{"formula": "KNdP4O12", "sg": "P21", "xc": "r²SCAN", "remark": "signs depend on the cell's orientation", "e34 [C/m²]": 0.09, "e36 [C/m²]": 0.05}
{"formula": "SrWN3", "sg": "P1", "xc": "r²SCAN", "remark": "signs depend on the cell's orientation", "e31 [C/m²]": 0.74, "e32 [C/m²]": -0.12, "e33 [C/m²]": 1.07, "e34 [C/m²]": -0.44, "e35 [C/m²]": -0.34, "e36 [C/m²]": 0.06}
{"formula": "CNGS (Ca3Ga3NbSi2O14)", "xc": "r²SCAN", "remark": "signs depend on the cell's orientation", "e11 [C/m²]": -0.21, "e14 [C/m²]": 1.10}
{"formula": "HgBeTe2", "sg": "P-4m2", "xc": "r2SCAN+rVV10 and r2SCAN", "remark": "signs depend on the cell's orientation", "e15 [C/m²]": -0.18, "e31 [C/m²]": -0.08}
{"formula": "BGO (Bi4Ge3O12)", "experimental value": "piezoelectric coefficient e14 = 0.0376 C/m² (cubic, single crystal)", "xc": "r²SCAN", "remark": "signs depend on the cell's orientation", "e14 [C/m²]": -0.03}
{"formula": "YInS2", "sg": "R3m", "xc": "r2SCAN+rVV10 and r2SCAN", "remark": "signs depend on the cell's orientation", "e15 [C/m²]": 0.47, "e22 [C/m²]": -0.39, "e31 [C/m²]": 1.17, "e33 [C/m²]": 1.49}
{"formula": "keutschite (AgCu2AsS4)", "xc": "r²SCAN", "remark": "signs depend on the cell's orientation", "e14 [C/m²]": -0.22, "e36 [C/m²]": -0.09}
{"formula": "Na5Dy4Si4O16F", "sg": "I-4", "xc": "r²SCAN", "remark": "signs depend on the cell's orientation", "e14 [C/m²]": -0.06, "e15 [C/m²]": -0.01, "e31 [C/m²]": -0.29, "e36 [C/m²]": -0.14}
{"formula": "In2SnSe5", "sg": "P1", "xc": "r2SCAN+rVV10 and r2SCAN", "remark": "signs depend on the cell's orientation", "e11 [C/m²]": -0.06, "e12 [C/m²]": 0.03, "e13 [C/m²]": 0.28, "e14 [C/m²]": -0.17, "e15 [C/m²]": 0.08, "e16 [C/m²]": -0.12}
{"formula": "Ge3P4", "sg": "P-43m", "xc": "r²SCAN", "remark": "signs depend on the cell's orientation", "e14 [C/m²]": 0.27}
{"formula": "Ag3VSeS3", "sg": "R3m", "xc": "r2SCAN+rVV10 and r2SCAN", "remark": "signs depend on the cell's orientation", "e15 [C/m²]": -0.05, "e22 [C/m²]": -0.06, "e31 [C/m²]": -0.03, "e33 [C/m²]": 0.07}
{"formula": "AgAlCr4Se8", "sg": "F-43m", "xc": "r2SCAN and HSE06", "remark": "signs depend on the cell's orientation", "e14 [C/m²]": -0.11}